Calculated properties

- amorphous InGaZnO4 of low density (5.53 g/cm³), O atom (neighbours Ga at 2.00 Å (which has 5 O), In at 2.11 Å (4 O), Zn at 2.14 Å (4 O), In at 2.26 Å (5 O); 2.76 Å from the defect) at an O vacancy (charge +2; the missing O was bonded to 2 In, 1 Ga and 1 Zn; nearest metals Ga at 2.0 Å, Zn at 2.0 Å, In at 2.2 Å, In at 2.7 Å and In at 2.8 Å), 1 eV broadening, energy scale calibrated to ZnO's measured peak: r2SCAN with a full core hole (remark: such values missed their lab check; a learned potential made the glass) photon energy of the 5th of 5 absorption maxima at the oxygen K edge 542.4 eV